First-principles data

1. the reaction SiH4* → SiH3* + H* on Ni/Si-terminated NiSi(111) precovered with 2.6 Si per nm², 1.16 nm² cell: harmonic transition-state theory on r2SCAN+rVV10//rev-vdW-DF2 (remark: the same calculation in rev-vdW-DF2 missed its lab check on clean surfaces' barriers) decadic logarithm of the forward rate coefficient in s⁻¹ at 200 °C 8.3, decadic logarithm of the forward rate coefficient in s⁻¹ at 300 °C 8.7, decadic logarithm of the forward rate coefficient in s⁻¹ at 400 °C 9.0, log10 of the reverse rate constant in s⁻¹ at 300 °C, per site at unit coverages 2.3, log10 of the reactive uptake coefficient per gas-surface collision at T = 300 °C -2.9
2. two-atom system of uncharged Y and Ta in free space, most stable electronic state found, E = 0 for the dissociated atoms: scalar-relativistic CCSD(T) (remark: not checked against measurements; lacks spin-orbit coupling, which matters here) energy relative to the separated atoms at R = 1.1 Å 140.0 eV, energy relative to the separated atoms at R = 1.2 Å 89.42 eV, energy relative to the separated atoms at R = 1.3 Å 57.46 eV, energy relative to the separated atoms at R = 1.4 Å 36.22 eV, energy relative to the separated atoms at R = 1.5 Å 22.21 eV, energy relative to the separated atoms at R = 1.6 Å 13.11 eV
3. polar Pca2₁ phase of ZrO2 with 6.25 cat.% Mn and compensating vacancies on 3.12% of O sites, zero stress, one Zr30Mn2O62 special quasirandom structure (SQS): HSE (remark: not checked against measurements) a lattice parameter 5.260 angstrom, unit-cell dimension along the b axis 5.054 angstrom, unit-cell parameter c 5.110 angstrom
4. clean germanium (001) surface with a 2×1 reconstruction, reaction SiH4(g) → SiH3* + H* (dissociative adsorption; SiH3 goes to the Ge atom and H to the Ga atom) at the two atoms of one dimer (bare Ge and bare Ga), 2.56 nm² simulation cell: transition-state theory on HSE06-D3(BJ)//r2SCAN+rVV10 (remark: r2SCAN+rVV10 missed its lab check on barriers) log rate (base 10, s⁻¹ per free site) with the gas at 1 Torr as the initial state, at 300 °C -0.3, log rate (base 10, s⁻¹ per free site) with the gas at 1 Torr as the initial state, at 400 °C 0.2, log rate (base 10, s⁻¹ per free site) with the gas at 1 Torr as the initial state, at 500 °C 0.6, log10 of the surface reaction rate constant in s⁻¹, starting from the adsorbed state, at 300 °C 5.3, log10 of the surface reaction rate constant in s⁻¹, starting from the adsorbed state, at 400 °C 6.3, log10 of the surface reaction rate constant in s⁻¹, starting from the adsorbed state, at 500 °C 7.0
5. gas-phase reaction BH2Br → BH + HBr: CCSD(T)//PBE0-D3(BJ) (remark: not checked against measurements) ΔrH(298 K) 413.2 kJ mol⁻¹
6. reaction Cu(Me-amd)* → Cu(CH3NC(CH3)NCH2)* + H* on Al-terminated θ-CuAl2(001), Me-amd: N,N'-dimethylacetamidinate: RPBE//rev-vdW-DF2 (remark: this method puts whole depositions too far uphill) reaction energy relative to isolated adsorbed species, without coadsorbate interactions 0.26 eV
7. gas-phase reaction Al(CH3)Cl2 → Al(CH3)Cl + Cl: a collision-limit estimate on CCSD(T)//PBE0-D3(BJ) with Lindemann falloff (remark: not checked against measurements) log10 of an upper bound on the rate constant in s⁻¹ at 300 °C, in 100 Pa of N2 -27.8
8. gas-phase dissociation ReO3(OMe) → ReO2(OMe) + O: ωB97M-V//ωB97X-D3(BJ) (remark: not checked against measurements) dissociation energy at 0 K 5.62 eV
9. gaseous HfF4(SMe2), name: (dimethyl sulfide)tetrafluorohafnium: binary-encounter-Bethe (BEB) theory on Hartree-Fock orbitals with an ωB97M-V threshold (remark: not checked against measurements; Hartree-Fock's electronic state may differ from DFT's) total electron-impact ionization cross section at 100 eV 14.9 Å², total electron-impact ionization cross section at 200 eV 12.9 Å², total electron-impact ionization cross section at 500 eV 8.15 Å², total electron-impact ionization cross section at 1000 eV 5.10 Å²
10. aqueous Si–Si bond cleavage in Si(SiH3)(OH)2-SiH3 (a cluster model of silicon) by H2O with the assistance of NH3, 3 additional explicit water molecules, 1 M etchant, associative mechanism: LC-ωPBE-D3(BJ)/SMD//B3LYP-D4 (remark: this method missed its lab check) G(reactant complex) − G(separated reactants) at 25 °C 12.3 kJ mol⁻¹, relative Gibbs energy of TS1 (Si-O bond forming and H transfer, 25 °C, separated reactants taken as zero) 50.7 kJ mol⁻¹, free energy ΔG of the reaction intermediate referenced to infinitely separated reactants (adduct, 25 °C) 43.7 kJ mol⁻¹, ΔG(separated reactants → product complex) at 25 °C -79.0 kJ mol⁻¹
11. W [Im-3m], W vacancy at the energy maximum along the 1/2[11-1] slip on (112): r²SCAN (remark: not checked against measurements; may be too low, as whole planes slid) ΔE_seg (site adjacent to the fault plane, nearest position, negative = segregation favored) -2.039 eV
12. single layer of SnS-type SnSe, biaxially strained by -1%, homogeneous polarization reversal with the lattice clamped: HSE06 on r2SCAN+rVV10 geometries (remark: not checked against measurements; not at this method's own saddle) switching energy barrier 45.64 meV per 4-atom cell
13. InGaZnO4 (amorphous, low density, 5.24 g/cm³), In atom (neighbours O at 2.08, 2.14, 2.26 and 2.31 Å; nearest metal Zn at 3.21 Å; 1.8 Å from the defect) with the most spin in its sphere at an O vacancy (charge +1; the missing O was bonded to 1 In, 1 Ga and 1 Zn; nearest metals In at 1.8 Å, Zn at 2.1 Å, Ga at 2.8 Å, In at 3.0 Å and Ga at 3.3 Å): HSE06 on r2SCAN geometries (remark: a learned potential made the glass; this form is never the stable one in HSE06) s-like net spin within the atom's PAW radius 0.185 electrons, p-orbital spin population in the atom's PAW sphere 0.087 electrons, d-projected spin population within the atomic PAW sphere 0.005 electrons
14. a-Al2O3 with a surface OH coverage of 7.2 per nm², reaction GeH4 → GeH3* + H*, 1.11 nm² surface unit cell, gas-phase pressure of 10 Pa: transition-state theory on r2SCAN+rVV10 (remark: this method missed its lab check on sticking probabilities; includes a surface proton's move; one patch of a glass that a learned potential made; the slab has a lower form; with estimated vibrations) log10 A (s⁻¹), reaction from the adsorbed state, 250 °C 12.8, log k (base 10, k in s⁻¹) for the surface reaction from the adsorbed state at 250 °C -0.1
15. Ba-doped monoclinic Hf0.5Zr0.5O2 (P21/c) with Ba on 9.38% of cation sites and charge-compensating vacancies on 4.69% of O sites, zero stress, one Zr15Hf14Ba3O61 special quasirandom structure (SQS): r2SCAN+rVV10 ECN(Ba) 6.4, mean bond length of barium atoms 2.581 angstrom, ECN(Hf) 6.3, mean bond length of hafnium atoms 2.112 angstrom, ECN(Zr) 6.4, mean bond length of zirconium atoms 2.138 angstrom
16. a regular Si-Si bond with added H near the interface of SiO2 on Si(001), 0.2 Å into the amorphous SiO2 from interface 2: HSE (remark: one site in one model; the passivant doesn't stay bonded at the defect; the defect moves or rebonds away from this site; not checked against measurements) E_bind (EF at Si VBM, relative to interstitial H at 7.1 Å depth in Si, positive = bound) 0.52 eV, energy required to move the bound H to an interstitial site 7.1 Å into the Si when the Fermi level lies at mid-gap of Si 0.52 eV
17. polar orthorhombic (Pca21) HfO2 with Er on 12.5% of the cation sites and compensating vacancies on 3.12% of the O sites, stress-free, one quasi-random Hf28Er4O62 cell, uniform polarization reversal through the tetragonal structure: r2SCAN+rVV10 (remark: this method missed its lab check; real films switch at far lower fields) intrinsic coercive field from the maximum slope of the switching path, forward 9.8 MV/cm, theoretical intrinsic coercivity from the steepest slope of the polarization-reversal path, backward 3.2 MV/cm
18. gas-phase reaction Hf(OtBu)4 → Hf(OtBu)3 + OtBu: a collision-limit estimate on r2SCAN-D4//PBE0-D3(BJ) (remark: not checked against measurements) upper bound on log10(k∞/s⁻¹) at 200 °C -32.7, upper bound on log10(k∞/s⁻¹) at 300 °C -23.5, upper bound on log10(k∞/s⁻¹) at 400 °C -17.0
19. an O vacancy with added N near the interface of amorphous HfO2 on amorphous In2O3, 5.4 Å into the amorphous HfO2 from interface 1: HISS (remark: one site in one model; a metastable level in HSE06; includes a wider rearrangement of the stack; the same calculation in HSE06 missed its lab check) (+3/+2) charge transition level above the a-In2O3 VBM 1.95 eV, (+2/+1) charge transition level above the a-In2O3 VBM 2.11 eV
20. Si-terminated IrSi(011) surface with one Si atom at 1.5 Å depth replaced by Ru, b < a < c setting: r2SCAN+rVV10 on rescaled rev-vdW-DF2 geometries (remark: the same calculation in rev-vdW-DF2 missed its lab check on pure metals; a whole plane shifted sideways, so it may depend on the slab's size) substitution energy of Ru for Si relative to bulk Ru and bulk Si 2.94 eV
21. carbon-doped oxide (SiCOH) with one CH3 per Si (amorphous Si22C22O33H66 model), reaction Si-O + HF → Si-F + H-O of one molecule with one Si-O bond, local geometry of one 1.63 Å bond selected for low product-state energy: target Si linked to 3 O and 1 C, outgoing O to 2 Si with a bridging angle of 135°: PBE0-D3(BJ) on r2SCAN+rVV10 geometries (remark: barely checked against measurements; the glass is a bond-switching model; probably about 0.2 eV too low, to judge by coupled cluster on molecules) energy of the transition state with respect to the separated reactants (free molecule and glass) 0.83 eV, energy barrier relative to the most stable pre-reaction complex at the bond 0.96 eV
22. the gas-phase oxidative addition RhCl(PF3) + SiH2Cl2 → RhH(SiHCl2)Cl(PF3): ωB97M-V//ωB97X-D3(BJ) (remark: this method missed its lab check on activation energies; a lower saddle may exist; one step's saddle wasn't found in DFT) H(TS) − H(separated reactants) at 298 K for triplet step 2 of 2 49.6 kJ mol⁻¹
23. CH2C(O)CHCCHC* → CCHCCHCO* + CH2* on Rh(111): optB88-vdW//rev-vdW-DF2 (remark: the same calculation in rev-vdW-DF2 missed its lab check) barrier height from the adsorbed reactant to the transition state 1.15 eV
24. clean molybdenum (110) surface, tricarbonyl(trimethylenemethane)ruthenium adsorbed on a full inhibitor layer of ethanol (bound by EtOH → C2H5O* + ½ H2; 5.9 per nm²), 1.54 nm² periodic slab model: optB88-vdW//r2SCAN+rVV10 (remark: not checked against measurements; it binds more strongly between the inhibitors) E_ads of the molecule (negative = bound) -0.54 eV
25. OH-terminated a-WO3 (4.1 OH/nm²) as a model for tungsten native oxide, reaction O-H* + Hf(NMe2)4 → O-Hf(NMe2)3* + HNMe2 (Hf(NMe2)4 = tetrakis(dimethylamido)hafnium) at a full inhibitor layer of trimethoxy(propyl)silane (bound by Si(nPr)(OMe)3 + H* → SiC5H13O2* + CH4O; 2.0 per nm²), 1.46 nm² surface unit cell, gas-phase pressure of 10 Pa: transition-state theory on rev-vdW-DF2//r2SCAN+rVV10 (remark: not checked against measurements; from a constrained structure, not a true saddle; one patch of a glass that a learned potential made; with estimated vibrations) log10 γ (γ = reaction probability per collision) at 250 °C -18.2
26. HCl adsorbed on bare zinc-blende ZnS(110), not dissociated, surface concentration 0.82E14 cm-2: r2SCAN+rVV10 (remark: this method missed its lab check) adsorption energy (negative if bound) -0.59 eV
27. wurtzite AlN [P63mc], substitutional carbon impurity at the nitrogen site, total magnetic moment 1 μB for q = +4 and 0 μB for q = +3: HISS (remark: it has rearranged away from the named sites; one charge is never the lowest (negative U); an unsure charge correction; this method missed its lab check) trap level Et − Ev (4+/3+) 0.94 eV, trap depth Ec − Et (4+/3+) 5.68 eV
28. BiI3-type VI3: optB88-vdW//rev-vdW-DF2 (remark: open d shells are described poorly without a U; only collinear orders in a small cell were searched) net magnetisation per formula unit 2 μ_B, maximum local magnetic moment 2.08 μ_B
29. amorphous Si2N2O substrate exposing 1.7 NH2, 3.4 OH and 3.4 NH sites per square nanometer, reaction BuSH → SBu* + H* (by S-H scission, opening one of the surface's Si-N bonds; BuSH = butanethiol), 1.18 nm² periodic slab model: r2SCAN+rVV10 (remark: not checked against measurements; its edge-sharing tetrahedra may be unusually reactive; one patch of a glass that a learned potential made; the slab has a lower form) final-state energy with products adsorbed, relative to reactants at infinite separation -0.88 eV
30. amorphous SiO2 surface at a coverage of 4.1 OH per nm², C atom (in a molecule with no bond to the surface; bonded to 3 H and C; 0.5 Å below the adsorbate-free surface's top heavy atom) of intact adsorbed GaEt3, coverage 0.69 × 10¹⁴ cm⁻²: HSE06 ΔSCF on r2SCAN+rVV10 geometries (remark: not checked against measurements; one small patch, and a learned potential made the glass; the surface is metastable, as it has a lower form) BE(C 1s) − BE(C 1s of C bonded to 3 H and C in gaseous GaEt3) -0.45 eV
31. Sr-substituted rocksalt MgO (4 Sr_Mg per 16-f.u. cell), Cm (No. 8), single SQS cell at zero stress, a ≤ b ≤ c in the pseudocubic setting: GGA-PBEsol (remark: not checked against measurements; the cell is polar, so this may be a frozen ferroelectric's response; its symmetry isn't settled; includes local shifts around the defects) P_ion (formal charges) 6.3 μC cm⁻²
32. SnHgCa [P63mc], at the r2SCAN equilibrium geometry: LAK (ρ₀λ)_a, constant mean free path 86.9 ×10⁻¹⁶ Ω m², ρ₀λ product along c (constant mean free path approximation) 204 ×10⁻¹⁶ Ω m², ρ0λ from the directionally averaged conductivity in the constant-mean-free-path approximation 107 ×10⁻¹⁶ Ω m²